Calculated properties

Formula  Space group  System  Method  Result
InBN2  R3m  pressurized to 10 GPa  HSE06@PBE  calculated minimum direct band gap 1.967 eV
Li2MgZrO4  I-4m2  +1.6% uniaxial deformation along [001]  PBE0  calculated minimum direct band gap 5.713 eV
CuInIr4O8  F-43m  -  DFT (PBE)  a-axis length 8.878 Å; calculated density 10.21 g cm⁻³; avg. NN distance rNN 2.094 Å
TiFe3B4  Pm  -  DFT (PBE)  density of states N(E) averaged over approximately EF ± 0.2 eV 0.602 states/eV per atom; spin polarization near the Fermi level -22.57 %; maximum site-projected spin moment 1.756 Bohr magnetons
TiNbO4  P-4m2  pressurized to 1.5 GPa  HSE06 hybrid DFT  magnetic moment 0.17 μ_B/atom
HfTi2VSe8  Pmmm  -  HSE06 hybrid DFT  magnetic moment 0.11 μ_B/atom
B3NP2  Imm2  +3% equibiaxial strain in (100), other strain components zero  GFN1-xTB (tight binding)  hole effective mass (harmonic mean over directions) 0.326 m₀; E_strain 29.14 meV/atom; direction-averaged in-plane stress σip (positive for tension) 14.92 GPa
Sb3Al3PAs5  P3m1  -  DFT-LDA  E_f -0.01 eV/atom
Co4CrSbO8  C2/m  -  PBE+U  a-axis length 10.52 Å; b-axis length 5.991 Å; unit cell dimension c 6.124 Å; β angle of the conventional unit cell 124.1 degrees
Au2InSn  P4mm  pressurized to 4 GPa  DFT (PBEsol)  a-axis length 3.895 Å; unit cell dimension c 5.451 Å; calculated density 12.60 g cm⁻³; avg. NN distance rNN 2.721 Å; ⟨dNN⟩ (Au site, 10-fold coordination) 3.049 Å
CoNiGe2  Pmc21  -  DFT-LDA  E_f -0.38 eV/atom
Mo3ReS8  Pmm2  +1.6% equibiaxial strain in (010), other strain components zero  rev-vdW-DF2  density of states N(E) averaged over approximately EF ± 0.4 eV 0.308 states/eV per atom; E_strain 5.840 meV/atom; direction-averaged in-plane stress σip (positive for tension) 3.296 GPa
PbCd4Se5  Imm2  -  r²SCAN+D3(BJ)  calculated minimum direct band gap 1.722 eV
CuOsCa2O6  Fm-3m  on the lattice of LiOsCa2O6  r2SCAN meta-GGA  magnetic moment 0.35 μ_B/atom
CsKBr2  P-3m1  -  r2SCAN meta-GGA  conduction-band effective mass 0.40 m₀
Fe2Co3Ni3  P4mm  +1% uniaxial deformation along [001]  EAM (force field)  mean atomic volume 11.2 Å3/atom